Simulation summary

Formula, System, Theory, Remark, Barrier for reaching the tetragonal structure [meV per formula unit]
"Ge-substituted Pca2₁ ZrO2, 9.38% of cation sites", "fully relaxed, one Zr29Ge3O64 SQS, uniform switching through the tetragonal P4_2/nmc structure", HSE06 on r2SCAN+rVV10 geometries, not checked against measurements; the polar phase is strongly distorted; the reversed state isn't stable, 1.8
polar orthorhombic (Pca21) ZrO2 with Sn on 6.25% of the cation sites and uncompensated vacancies on 3.12% of the O sites, "stress-free, one quasi-random Zr30Sn2O62 cell, uniform polarization reversal through the tetragonal structure", HSE06 on r2SCAN+rVV10 geometries, not checked against measurements; the tetragonal structure is distorted; the reversed state isn't stable, 22.4